{"formula": "O-covered Mo(110) (0.50 ML, threefold sites, 2×1)", "case": "N atom (in C9H24N3Zr; bonded to 2 C and Zr, and to 2 Mo of the surface) of reacted Zr(NEtMe)4 (split into C9H24N3Zr (on Mo and O) and C3H8N (on Mo)), at a coverage of 0.55/nm²", "xc": "PBEsol ΔSCF on r²SCAN+rVV10 geometries", "remark": "its lab check passed, but had no case like this; other products may be lower", "N 1s BE (vs. E_F, one-point calibration to experiment) [eV]": 398.74}
{"formula": "lone Cl adatom on an octahedrally coordinated (1T) ZrS2 monolayer", "xc": "HSE06//r²SCAN+rVV10", "remark": "the same calculation in r2SCAN+rVV10 missed its lab check on barriers", "hopping barrier along the easiest diffusion direction [eV]": 0.222}
{"formula": "molybdenum silicide Mo5Si3", "sg": "I4/mcm, No. 140", "case": "W5Si3-type phase, stretched in the [110] direction under uniaxial stress conditions", "xc": "r²SCAN", "remark": "past the first instability in r2SCAN", "strain perpendicular to both the pulling direction and [001] at 12.5% axial extension [%]": -3.3, "strain perpendicular to both the pulling direction and [001] at 15% axial extension [%]": -3.9, "strain perpendicular to both the pulling direction and [001] at 17.5% axial extension [%]": -4.4, "strain perpendicular to both the pulling direction and [001] at 20% axial extension [%]": -4.9, "strain perpendicular to both the pulling direction and [001] at 22.5% axial extension [%]": -5.4}
{"formula": "amorphous In-Ga-Zn-O (In:Ga:Zn = 2:1:3)", "case": "O atom (bonded to 1 In and 2 Zn at 1.90 to 2.08 Å), pristine, quenched model 6", "xc": "r²SCAN", "remark": "such values missed their lab check; a learned potential made the glass; the sign means little, as η is near 1", "¹⁷O quadrupolar coupling constant C_Q [MHz]": 3.15, "asymmetry η_Q of the quadrupole coupling tensor": 0.92}
{"formula": "an extra Ir atom in amorphous GeSe2", "case": "mean over cells' lowest sites", "xc": "r²SCAN", "remark": "not checked against measurements; a learned potential made the glass; the guest binds to a flaw of the glass in some cells; inside a band", "(+2/+1) double donor level above the valence band [eV]": -0.48}
{"formula": "monoclinic HfO2", "sg": "P21/c", "case": "Sc on Hf's site next to a vacancy of O, charge +1, on the O site with 3 Hf at 2.04 to 2.14 Å", "xc": "r²SCAN", "net atomic charge from Bader analysis for one Hf atom 3.8 Å from the center of the defect [e]": 2.66, "net atomic charge from Bader analysis for one O atom 4.2 Å from the center of the defect [e]": -1.36, "net atomic charge from Bader analysis for one Hf atom 4.3 Å from the center of the defect [e]": 2.65, "net atomic charge from Bader analysis for one O atom 4.5 Å from the center of the defect [e]": -1.33, "net atomic charge from Bader analysis for one O atom 5.2 Å from the center of the defect [e]": -1.33, "net atomic charge from Bader analysis for one Hf atom 5.3 Å from the center of the defect [e]": 2.65}
{"formula": "amorphous HfO2 on single-layer WSe2", "case": "O atom (bonded to 3 Hf at 2.14 to 2.23 Å; 5.1 Å from the defect's centre; 2.8 Å into the amorphous HfO2 from the interface) at interstitial H (charge -1; 1.2 Å into the amorphous HfO2 from the interface) in a stack", "xc": "PBEsol ΔSCF on HSE06+D3(BJ) geometries", "remark": "atoms' shifts narrowly missed their lab check; one small model of the interface", "ΔE_B(O 1s) referenced to the average line position inside the a-HfO2 layer without the defect [eV]": -0.41, "initial-state term of the O 1s XPS chemical shift, measured from the mean peak position within the amorphous HfO2 layer of the model without the defect [eV]": -0.32, "O 1s binding energy shift arising from final-state effects, relative to the average line inside the amorphous HfO2 in the absence of the defect [eV]": -0.09}
{"formula": "clean GaN(10-10)", "case": "Cl atom (bonded to 2 Ga of the surface) of reacted Si2Cl6 (split into Cl4Si2 (on Ga and N) and 2 × Cl (on Ga)), at a coverage of 1.01/nm²", "xc": "r²SCAN ΔSCF on r²SCAN+rVV10 geometries", "remark": "its lab check passed, but had no case like this; other products may be lower", "BE(Cl 2p3/2) relative to E_vac of the surface prior to adsorption (single-line experimental calibration) [eV]": 203.98}
{"formula": "Si-C bond cleavage of the SiF3-C6H5 cluster by F⁻ in aqueous solution (pristine or plasma-exposed low-k film model)", "case": "3 additional explicit water molecules, 1 M etchant, associative mechanism", "xc": "r²SCAN-D4/SMD//B3LYP-D4", "remark": "this method missed its lab check", "activation free energy at 25 °C (largest rise from the reactants or any earlier minimum) [kJ mol⁻¹]": 98.3, "log10 of the reaction rate per bond in 1/s from the Eyring equation at 25 °C with 1 M etchant": -4.4}
{"formula": "ZrC", "sg": "Fm-3m", "case": "Ti migration by the vacancy mechanism, on Zr's site, paired with a vacancy of Zr", "xc": "r²SCAN", "remark": "not checked against measurements; a lower path may be missing; activation energies built on it missed their lab check", "3D migration barrier [eV]": 5.37, "maximum saddle-point energy of the dopant-moving jumps, with the lowest dopant–vacancy pair as zero [eV]": 5.16}
{"formula": "CH2CHCH adsorbed on the Al/Cu-terminated (101) surface of θ-CuAl2", "xc": "RPBE//rev-vdW-DF2", "remark": "the same calculation in rev-vdW-DF2 missed its lab check", "reaction energy of formation from gaseous CH4 and gaseous H2 [eV]": 4.07}
{"formula": "polar orthorhombic (Pca21) ZrO2 with Y on 3.12% of the cation sites and Cl on 1.56% of the anion sites", "case": "stress-free boundary conditions, one quasirandom Zr31YO63Cl simulation cell, whole-cell polarization switching that swaps polar and spacer layers", "xc": "r²SCAN", "remark": "not checked against measurements", "relative energy of the reversed state (initial state = 0, dopants not redistributed) [meV per formula unit]": 25.8, "c-axis spontaneous polarization, half the polarization change on switching [μC cm⁻²]": 47.4}
{"formula": "interstitial H atom close to the interface of a-Al2O3 with bixbyite-type In2O3(001)", "case": "2.6 Å into the bixbyite In2O3 from interface 2, bonded to 1 O at charge +1, bonded to 1 Al + 1 In at charge -1", "xc": "r²SCAN", "remark": "one site in one model; one charge is only metastable; not converged with the cell's size; its depth differs with its charge; the same calculation in HSE06 missed its lab check", "ε(+1/-1) above E_V of bixbyite In2O3 [eV]": 2.63}
{"formula": "4H-SiC", "case": "Mg(Si)-Si(C) associate, kk configuration on the C and Si sublattices, M = 2 μ_B (q = +2) and 1 μ_B (q = +1), metastable structure at q = +1", "xc": "HISS", "remark": "one charge is never the lowest (negative U); it has rearranged away from the named sites; from an extrapolated curve; such barriers missed their lab check, and real ones can be far lower", "classical electron capture barrier at charge +2 from the configuration coordinate diagram [eV]": 0.60}
{"formula": "bare MgO(100)", "case": "N atom (bonded to H, C and Si, and to Mg of the surface; one of 2 alike) of intact adsorbed SiH2(NHtBu)2, coverage 0.71 per nm²", "xc": "PBEsol ΔSCF on r²SCAN+rVV10 geometries", "remark": "not checked against measurements", "core-level N 1s binding-energy shift (relative to N bonded to H, C and Si in gaseous SiH2(NHtBu)2) [eV]": -0.91}
{"formula": "Si–Br bond cleavage by F⁻ in Si(SiH3)3–Br (a cluster model of halogen-etched silicon) in aqueous solution", "case": "2 additional explicit water molecules, 1 M etchant, associative mechanism", "xc": "LC-ωPBE-D3(BJ)/SMD//B3LYP-D4", "remark": "this method missed its lab check; no saddle was found, so a constrained structure stands in for it", "relative free energy of TS2 at 25 °C (Si-Br cleavage, separated reactants taken as zero) [kJ mol⁻¹]": -37.0}
{"formula": "gallium aluminum phosphide GaAl3P4", "sg": "P-43m, No. 215", "case": "Zr(Al) center, ordered alloy", "xc": "r²SCAN with HSE06 band edges + a polaron self-interaction correction", "remark": "less sure for a partly filled d or f shell; this method missed its lab check", "(+1/0) donor level above the valence band [eV]": 1.54, "(+1/0) donor level below the conduction band [eV]": 0.76}
{"formula": "alpha-SnO", "sg": "P4/nmm, No. 129", "case": "K(Sn)-V(O) associate, charge +1, atom: Sn with 4 O at 2.14 to 2.50 Å, 4.4 Å from the defect", "xc": "r²SCAN", "ground-state partial charge on tin from Bader analysis [e]": 1.31, "defect-induced change in the Bader charge on tin [e]": -0.01}
{"formula": "Si0.5Ge0.5(100)-(2×1) with one H on each dimer atom, then O added at 19.6 per nm²", "case": "recoil ejection of H from the surface, H atom 0.63 Å below the topmost atom, with 1 H-O bond to the surface, 5.672 eV recoil along the outward surface normal, 1.22 nm² cell, 0 K, single trajectory", "xc": "r²SCAN molecular dynamics", "instantaneous E_k of H in the surface-normal direction at 1.78 fs [eV]": 3.24, "instantaneous E_k of H in the surface-normal direction at 4.49 fs [eV]": 0.99, "instantaneous E_k of H in the surface-normal direction at 9.72 fs [eV]": 0.33, "instantaneous E_k of H in the surface-normal direction at 16.61 fs [eV]": 0.22}
{"formula": "the reaction Ni(cyclo[CCHCHCHCH])(CH2CHCH2)* → Ni(CH2CHCH2)* + cyclo[CCHCHCHCH]* on Ni/Si-terminated NiSi(010) (axes b < a < c)", "xc": "harmonic transition-state theory on RPBE//rev-vdW-DF2", "log10 of the site-normalized backward rate constant in s⁻¹ at unit coverages, 300 °C": 0.6}
{"formula": "isolated Al(ads) on biaxially strained Ti(0001) (ε = −1.5%, compressive)", "xc": "RPBE", "remark": "the same calculation in r2SCAN+rVV10 missed its lab check on metal adatoms", "E_b of the adatom relative to the free atom (negative = bound) [eV]": -3.293}
{"formula": "solid CuTi2(OiPr)9Cl", "case": "molecular crystal, space group P-1, 2 formula units per primitive cell", "xc": "rev-vdW-DF2", "shortest nonbonded H...H distance between molecules [angstrom]": 2.25, "shortest nonbonded C...C distance between molecules [angstrom]": 3.44}
{"formula": "Ge", "case": "Co(i) center, at the measured lattice, charge +1, spin 1, about Td symmetry, nucleus: Ge with 4 Ge at 2.45 Å, 4.69 Å from the atom with the most spin, mean of 12 alike", "xc": "HSE", "site spin magnetisation (Voronoi-cell integration) [electrons]": 0.005, "spin-up minus spin-down s occupation in the atom's PAW sphere [electrons]": 0.001, "PAW-sphere p spin population of the atom [electrons]": 0.003}
{"formula": "F on O's site in amorphous In-Ga oxide (In:Ga = 1:1)", "case": "at an O site originally bonded to Ga at 1.98 Å, Ga at 2.04 Å, In at 2.16 Å, In at 2.54 Å", "xc": "HSE06 (relaxed in HSE06)", "remark": "a learned potential made the glass; not checked against measurements; one site in one model", "Fermi level, counted upwards from the conduction band minimum, at which the ion takes two electrons and parts into a neutral O vacancy and a distant ion (charge +1) [eV]": 0.82}
{"formula": "subsurface P migration toward the Si-terminated (112) surface of tetragonal-phase MoSi2", "case": "1.2 P/nm², most stable site at 2.15–4.3 Å depth → most stable site at depth ≤ 2.15 Å", "xc": "r²SCAN+rVV10 on rescaled rev-vdW-DF2 geometries", "remark": "not checked against measurements; metastable, as a structure with a displaced host atom lies over 1 eV lower; the saddle leads to a state with a displaced host atom; not the effective barrier, as the route passes a lower minimum that would trap the atom", "transition-state energy relative to the initial state, excluding zero-point energy [eV]": 0.17}
{"formula": "amorphous InGaO_x (In/Ga = 2/1)", "case": "O atom (bonded to 2 In and 1 Ga; 3.71 Å from the defect) at an O vacancy (charge 0; the missing O was bonded to 2 In and 1 Ga; nearest metals In at 1.9 Å, In at 2.1 Å, Ga at 2.2 Å, In at 3.6 Å and In at 3.6 Å)", "xc": "LAK on r²SCAN geometries", "remark": "such values missed their lab check; a learned potential made the glass; it may ionize in a larger cell", "¹⁷O quadrupolar coupling constant C_Q [MHz]": 3.93}
{"formula": "β-Si3N4(0001) with 6.0 NH2 and 6.0 NH per nm²", "case": "reaction N-H* + N-Sn(NMe2)3* → (N)2Sn(NMe2)2* + HNMe2 (later ligand exchange; following N-H* + Sn(NMe2)4 → N-Sn(NMe2)3* + HNMe2; the grafted Sn is bonded to one NH of the surface), 1.50 nm² cell", "xc": "RPBE//r²SCAN+rVV10", "remark": "not checked against measurements; may be largely strain", "reaction energy to the separated products [eV]": -0.16, "E_adsorbed products − E_reactants, before desorption [eV]": 0.26, "desorption energy of the gas-phase product [eV]": -0.41}
{"formula": "O-deficient orthorhombic Pca2_1 ZrO2 with uncompensated vacancies on 3.12% of the O sites", "case": "clamping: polar-phase (111) plane at 0% biaxial strain, orientation: lowest in energy for this phase, cell: Zr32O62", "xc": "DFT-LDA", "remark": "not checked against measurements", "energy relative to the polar o-phase (Pca2_1) film [meV per formula unit]": 0.1}
{"formula": "C-type Y2O3", "case": "Co(Y) center, charge -2, spin 1, on the Y site with 6 O at a mean 2.28 Å, about C1 symmetry, nucleus: Y with 6 O at 2.23 to 2.34 Å, 3.28 Å from the atom with the most spin", "xc": "HSE", "remark": "hardly checked against measurements for such a metal; the isotropic part lacks core polarization", "⁸⁹Y Fermi contact coupling a_iso [MHz]": 4.92, "anisotropic ⁸⁹Y hyperfine parameter b (A∥ = a + 2b) [MHz]": 0.26}
{"formula": "α-cristobalite SiO2(101) with 4.9 OCH3 per nm²", "case": "surface O atom (bonded to Si, and to C of the adsorbate; 1.3 Å below the adsorbate-free surface's top heavy atom) beside reacted CO (turned into C2H3O (with CH3 from the slab, on O)), coverage 0.61 per nm²", "xc": "r²SCAN on r²SCAN+rVV10 geometries", "remark": "other products may be lower", "Bader effective charge of oxygen in the ground state [e]": -1.41, "Bader atomic charge q(O) in the core-hole final state, hole charge counted [e]": -0.80}
{"formula": "the reaction Ru(CH2CHCHCH2)(PhEt)(g) + 13 O2(g) → Ru(s) + 12 CO2(g) + 6 H2(g) + 2 H2O(g)", "case": "PhEt: ethylbenzene", "xc": "ωB97M(2) with measured sublimation enthalpies", "remark": "the same calculation in ωB97M-V missed its lab check", "enthalpy of reaction at 298 K [eV]": -54.62}
{"formula": "a single Os adatom on Pd(100)", "xc": "transition-state theory on r²SCAN+rVV10 with PBEsol's prefactor", "remark": "this method missed its lab check on barriers; the adatom is metastable, as it's lower once it enters or rearranges the surface; the slab's magnetism may be an artefact", "adatom hop rate per path along the easy diffusion direction at 25 °C [s⁻¹]": 2e-11, "adatom hop rate per path along the easy diffusion direction at 100 °C [s⁻¹]": 8.9e-07, "adatom hop rate per path along the easy diffusion direction at 250 °C [s⁻¹]": 0.18, "adatom hop rate per path along the easy diffusion direction at 400 °C [s⁻¹]": 160}